crystal & theory & remark & 0 K bond dissociation energy [eV] \\
\hline
gas-phase dissociation HfCp2Me → HfCpMe + Cp & PBE0-D3(BJ)//ωB97X-D3(BJ) & not checked against measurements & 4.68 \\